crystal, space group, system, theory, result
GaInSeS, "P3̄m1, No. 164", -, vdW-DF3-opt2, "E_exf 17.2 meV/Å²; ionisation energy of a free-standing layer 6.342 eV; total magnetic moment per area of an isolated single layer 0 μB per nm²; computed ΔE (lowest direct gap − fundamental gap, free-standing 1L) 0.11 eV; computed band gap shift of the free-standing single layer relative to the bulk 1.16 eV"
Zn₂MgTe₃, "Cc, No. 9", neutral missing Zn atom (VZn), r2SCAN+rVV10, ΔM_tot per vacancy 0.00 μB
Zr6CO, R32, (10-11) surface, DFT (r2SCAN), surface energy 1.95 J m⁻²
Y₂Si₃O₃N₄ melilite, -, -, hybrid DFT (HSE06), computed band gap 4.10 eV
FeCeB₄, "Pbam, No. 55", -, DFT (r2SCAN), net magnetization 0.30 Bohr magnetons per atom
Ga₄HgSb₄Te, "R3m, No. 160", (112̄3) slab, r2SCAN+rVV10, surface energy 0.64 J m⁻²
CuSc₃Si₂, "Pnma, No. 62", -, DFT (r2SCAN), compression modulus 93 GPa
TiAg₃NaTe₄, "P4̄3m, No. 215", -, r2SCAN+rVV10, compression modulus 32 GPa
cubic Laves phase Pt₂Sr, -, C interstitial (Cᵢ), DFT (r2SCAN), C binding energy (one added atom) -0.99 eV; volume change on inserting one C atom 22.1 Å³; M_tot(host cell + one C atom) − M_tot(host cell) 0.00 μB
Zr2InC MAX phase, P63/mmc, "neutral C vacancy, C-rich", DFT (r2SCAN), formation enthalpy 3.59 eV
monoclinic zinc tungstate, -, -, HSEsol, computed band gap 4.48 eV
BiSc₂Te, "Pbcm, No. 57", (211) slab, DFT-PBEsol, electron work function 2.98 eV